Ag4Au8Si (Pmm2) was studied in r2SCAN, where its 4d-projected electron count per Ag site in the occupied bands equals 9.9, its occupied Ag 4d band center relative to the Fermi level equals -4.53 eV, its 5d-projected electron count per Au site in the occupied bands equals 9.7, its occupied Au 5d band center relative to the Fermi level equals -4.54 eV, its 3p-projected electron count per Si site in the occupied bands equals 2.9 and its occupied Si 3p band center relative to the Fermi level equals -4.03 eV.
orthorhombic La$_{4}$PN$_{2}$ (Cmcm, orthorhombic) was studied in r2SCAN, where its 5d-projected electron count per La site in the occupied bands equals 1.8, its occupied La 5d band center relative to the Fermi level equals -2.22 eV, its 4f-projected electron count per La site in the occupied bands equals 0.2, its occupied La 4f band center relative to the Fermi level equals -2.20 eV, its 3p-projected electron count per P site in the occupied bands equals 3.7 and its occupied P 3p band center relative to the Fermi level equals -2.74 eV.
Within r2SCAN, RhZn2Ga (P63/mmc) is found to have a 4p-projected electron count per Ga site in the occupied bands of 2.6 and an occupied Ga 4p band center relative to the Fermi level of -3.70 eV.
RhSnSb (P21/c) was studied in r2SCAN, where its 5s-projected electron count per Sb site in the occupied bands equals 1.6, its occupied Sb 5s band center relative to the Fermi level equals -9.39 eV, its 5p-projected electron count per Sb site in the occupied bands equals 3.2 and its occupied Sb 5p band center relative to the Fermi level equals -3.16 eV.
Within r2SCAN, tetragonal Au$_{3}$GaSn$_{2}$ (I4/mmm, tetragonal) is found to have a 5s-projected electron count per Sn site in the occupied bands of 1.7, an occupied Sn 5s band center relative to the Fermi level of -7.04 eV, a 5p-projected electron count per Sn site in the occupied bands of 2.5 and an occupied Sn 5p band center relative to the Fermi level of -3.60 eV.
Within r2SCAN+rVV10, triclinic C$_{13}$H$_{12}$BrCl$_{2}$NO$_{5}$ (P$\bar{1}$, triclinic) is found to have a 2p-projected electron count per N site in the occupied bands of 3.0, an occupied N 2p band center relative to the valence band maximum of -6.27 eV, a 4p-projected electron count per Br site in the occupied bands of 5.0, an occupied Br 4p band center relative to the valence band maximum of -2.80 eV, a 3p-projected electron count per Cl site in the occupied bands of 5.0 and an occupied Cl 3p band center relative to the valence band maximum of -3.72 eV.
tetragonal MgZrRh$_{4}$Zn$_{2}$ (P4/mmm, tetragonal) was studied in r2SCAN, where its 4d-projected electron count per Zr site in the occupied bands equals 3.0, its occupied Zr 4d band center relative to the Fermi level equals -2.88 eV, its 4d-projected electron count per Rh site in the occupied bands equals 8.6, its occupied Rh 4d band center relative to the Fermi level equals -2.18 eV, its 3d-projected electron count per Zn site in the occupied bands equals 10 and its occupied Zn 3d band center relative to the Fermi level equals -6.76 eV.
Within r2SCAN, orthorhombic Ag$_{4}$Se$_{2}$F (Cmcm, orthorhombic) is found to have a 4d-projected electron count per Ag site in the occupied bands of 9.8, an occupied Ag 4d band center relative to the Fermi level of -3.61 eV, a 4p-projected electron count per Se site in the occupied bands of 4.7, an occupied Se 4p band center relative to the Fermi level of -3.01 eV, a 2p-projected electron count per F site in the occupied bands of 5.7 and an occupied F 2p band center relative to the Fermi level of -4.14 eV.
tetragonal ScNiIn$_{2}$ (I4/mmm, tetragonal) was studied in r2SCAN, where its 5p-projected electron count per In site in the occupied bands equals 2.2 and its occupied In 5p band center relative to the Fermi level equals -3.19 eV.
Within r2SCAN, monoclinic Ca$_{8}$PdIn$_{2}$ (C2/m, monoclinic) is found to have a 4d-projected electron count per Pd site in the occupied bands of 9.7, an occupied Pd 4d band center relative to the Fermi level of -2.82 eV, a 5s-projected electron count per In site in the occupied bands of 1.7, an occupied In 5s band center relative to the Fermi level of -5.19 eV, a 5p-projected electron count per In site in the occupied bands of 3.9 and an occupied In 5p band center relative to the Fermi level of -1.11 eV.
orthorhombic TlCuPaS$_{3}$ (Cmcm, orthorhombic) was studied in r2SCAN, where its 5f-projected electron count per Pa site in the occupied bands equals 1.9, its occupied Pa 5f band center relative to the valence band maximum equals -1.25 eV, its 3p-projected electron count per S site in the occupied bands equals 4.6 and its occupied S 3p band center relative to the valence band maximum equals -4.00 eV.
tetragonal SrPdIn$_{2}$Si (I4mm, tetragonal) was studied in r2SCAN, where its 3p-projected electron count per Si site in the occupied bands equals 3.1 and its occupied Si 3p band center relative to the Fermi level equals -2.69 eV.
Hf4CuZn3 (P4/mmm) was studied in r2SCAN, where its 5d-projected electron count per Hf site in the occupied bands equals 3.5, its occupied Hf 5d band center relative to the Fermi level equals -2.04 eV, its 3d-projected electron count per Cu site in the occupied bands equals 9.6, its occupied Cu 3d band center relative to the Fermi level equals -3.44 eV, its 3d-projected electron count per Zn site in the occupied bands equals 9.9 and its occupied Zn 3d band center relative to the Fermi level equals -7.44 eV.
Within r2SCAN, monoclinic K$_{2}$SiH$_{2}$F$_{4}$ (C2/m, monoclinic) is found to have a 3p-projected electron count per K site in the occupied bands of 6.0, an occupied K 3p band center relative to the valence band maximum of -11.24 eV, a 3p-projected electron count per Si site in the occupied bands of 1.3, an occupied Si 3p band center relative to the valence band maximum of -3.78 eV, a 1s-projected electron count per H site in the occupied bands of 1.2 and an occupied H 1s band center relative to the valence band maximum of -1.16 eV.
Within r2SCAN, KVOF4 (P21/c) is found to have a 3p-projected electron count per K site in the occupied bands of 6.0, an occupied K 3p band center relative to the valence band maximum of -9.28 eV, a 3d-projected electron count per V site in the occupied bands of 2.7, an occupied V 3d band center relative to the valence band maximum of -2.74 eV, a 2p-projected electron count per O site in the occupied bands of 4.5 and an occupied O 2p band center relative to the valence band maximum of -1.01 eV.
monoclinic Zr$_{2}$GaGe (P2$_{1}$/m, monoclinic) was studied in r2SCAN, where its 4d-projected electron count per Zr site in the occupied bands equals 3.1, its occupied Zr 4d band center relative to the Fermi level equals -1.89 eV, its 4s-projected electron count per Ga site in the occupied bands equals 1.1, its occupied Ga 4s band center relative to the Fermi level equals -6.78 eV, its 4p-projected electron count per Ga site in the occupied bands equals 2.3 and its occupied Ga 4p band center relative to the Fermi level equals -2.75 eV.
orthorhombic In$_{3}$O$_{2}$F$_{5}$ (Pnma, orthorhombic) was studied in r2SCAN, where its 5s-projected electron count per In site in the occupied bands equals 0.5, its occupied In 5s band center relative to the valence band maximum equals -5.29 eV, its 5p-projected electron count per In site in the occupied bands equals 0.6, its occupied In 5p band center relative to the valence band maximum equals -3.81 eV, its 2p-projected electron count per O site in the occupied bands equals 4.9 and its occupied O 2p band center relative to the valence band maximum equals -1.73 eV.
Within r2SCAN, monoclinic Sr$_{3}$Ag$_{2}$Sn$_{4}$ (C2/m, monoclinic) is found to have a 4d-projected electron count per Ag site in the occupied bands of 9.8, an occupied Ag 4d band center relative to the Fermi level of -4.93 eV, a 5s-projected electron count per Sn site in the occupied bands of 1.6, an occupied Sn 5s band center relative to the Fermi level of -7.24 eV, a 5p-projected electron count per Sn site in the occupied bands of 3.4 and an occupied Sn 5p band center relative to the Fermi level of -2.03 eV.
hexagonal Hf$_{2}$GaN (P6$_{3}$/mmc, hexagonal) was studied in r2SCAN, where its 2p-projected electron count per N site in the occupied bands equals 4.0 and its occupied N 2p band center relative to the Fermi level equals -5.93 eV.
monoclinic K$_{2}$CaNpTe$_{4}$ (P2/m, monoclinic) was studied in r2SCAN+rVV10, where its 3p-projected electron count per K site in the occupied bands equals 6.0, its occupied K 3p band center relative to the valence band maximum equals -13.46 eV, its 6d-projected electron count per Np site in the occupied bands equals 2.3, its 5f-projected electron count per Np site in the occupied bands equals 4.0, its occupied Np 5f band center relative to the valence band maximum equals -0.87 eV and its 5s-projected electron count per Te site in the occupied bands equals 1.7.
Within r2SCAN, monoclinic Sr$_{3}$Ga$_{10}$GeO$_{20}$ (C2/m, monoclinic) is found to have a 4s-projected electron count per Ga site in the occupied bands of 0.5, an occupied Ga 4s band center relative to the valence band maximum of -5.45 eV, a 4p-projected electron count per Ga site in the occupied bands of 0.8, an occupied Ga 4p band center relative to the valence band maximum of -3.18 eV, a 4s-projected electron count per Ge site in the occupied bands of 0.6 and an occupied Ge 4s band center relative to the valence band maximum of -7.16 eV.
tetragonal Ti$_{5}$VFe$_{4}$ (P4/mmm, tetragonal) was studied in r2SCAN, where its 3d-projected electron count per Ti site in the occupied bands equals 2.9, its occupied Ti 3d band center relative to the Fermi level equals -2.23 eV, its 3d-projected electron count per V site in the occupied bands equals 3.9, its occupied V 3d band center relative to the Fermi level equals -1.62 eV, its 3d-projected electron count per Fe site in the occupied bands equals 7.0 and its occupied Fe 3d band center relative to the Fermi level equals -2.02 eV.
monoclinic Bi$_{3}$AuS$_{5}$ (C2/m, monoclinic) was studied in r2SCAN+rVV10, where its 6s-projected electron count per Bi site in the occupied bands equals 1.9, its occupied Bi 6s band center relative to the valence band maximum equals -10.99 eV, its 6p-projected electron count per Bi site in the occupied bands equals 2.2, its 5d-projected electron count per Au site in the occupied bands equals 9.6, its occupied Au 5d band center relative to the valence band maximum equals -3.49 eV and its 3p-projected electron count per S site in the occupied bands equals 4.7.
Within r2SCAN+U, RbCr(SO4)2 (P-3) is found to have a 4p-projected electron count per Rb site in the occupied bands of 6.0, an occupied Rb 4p band center relative to the valence band maximum of -8.40 eV, a 3d-projected electron count per Cr site in the occupied bands of 4.0, an occupied Cr 3d band center relative to the valence band maximum of -2.30 eV, a 3p-projected electron count per S site in the occupied bands of 1.2 and an occupied S 3p band center relative to the valence band maximum of -6.68 eV.
monoclinic RbKHg$_{2}$Cl$_{6}$ (C2/c, monoclinic) was studied in r2SCAN+rVV10, where its 3p-projected electron count per Cl site in the occupied bands equals 5.6 and its occupied Cl 3p band center relative to the valence band maximum equals -1.18 eV.
monoclinic K$_{2}$AuPO$_{4}$ (P2$_{1}$/m, monoclinic) was studied in r2SCAN, where its 2p-projected electron count per O site in the occupied bands equals 5.1 and its occupied O 2p band center relative to the valence band maximum equals -4.29 eV.
Within r2SCAN, Ca2(SO3)(SO4) (P-1) is found to have a 3p-projected electron count per S site in the occupied bands of 1.6, an occupied S 3p band center relative to the valence band maximum of -6.15 eV, a 2p-projected electron count per O site in the occupied bands of 5.0 and an occupied O 2p band center relative to the valence band maximum of -3.89 eV.
monoclinic MnSn$_{2}$(BO$_{3}$)$_{2}$ (C2/m, monoclinic) was studied in r2SCAN+U+rVV10, where its 2p-projected electron count per B site in the occupied bands equals 1.0, its occupied B 2p band center relative to the valence band maximum equals -5.85 eV, its 2p-projected electron count per O site in the occupied bands equals 5.0 and its occupied O 2p band center relative to the valence band maximum equals -4.20 eV.
Within r2SCAN, cubic ScFe$_{4}$Sb$_{12}$ (Im$\bar{3}$, cubic) is found to have a 3d-projected electron count per Sc site in the occupied bands of 1.8, an occupied Sc 3d band center relative to the Fermi level of -1.93 eV, a 3d-projected electron count per Fe site in the occupied bands of 7.0, an occupied Fe 3d band center relative to the Fermi level of -1.92 eV, a 5s-projected electron count per Sb site in the occupied bands of 1.7 and an occupied Sb 5s band center relative to the Fermi level of -9.43 eV.
Within r2SCAN, CuMgO2 (Cmme) is found to have a 3d-projected electron count per Cu site in the occupied bands of 9.3, an occupied Cu 3d band center relative to the valence band maximum of -2.69 eV, a 2p-projected electron count per O site in the occupied bands of 5.3 and an occupied O 2p band center relative to the valence band maximum of -4.28 eV.
Within r2SCAN+rVV10, monoclinic Sr$_{2}$CeNpAs$_{4}$ (P2/m, monoclinic) is found to have a 5d-projected electron count per Ce site in the occupied bands of 2.2, a 4f-projected electron count per Ce site in the occupied bands of 1.0, an occupied Ce 4f band center relative to the valence band maximum of -0.61 eV, a 6d-projected electron count per Np site in the occupied bands of 2.4, a 5f-projected electron count per Np site in the occupied bands of 3.9 and an occupied Np 5f band center relative to the valence band maximum of -0.90 eV.
Within r2SCAN+U, triclinic Ag$_{3}$CrBr$_{2}$F$_{6}$ (P$\bar{1}$, triclinic) is found to have a 4d-projected electron count per Ag site in the occupied bands of 9.7, an occupied Ag 4d band center relative to the Fermi level of -2.37 eV, a 3d-projected electron count per Cr site in the occupied bands of 3.7, an occupied Cr 3d band center relative to the Fermi level of -3.68 eV, a 4p-projected electron count per Br site in the occupied bands of 5.3 and an occupied Br 4p band center relative to the Fermi level of -2.53 eV.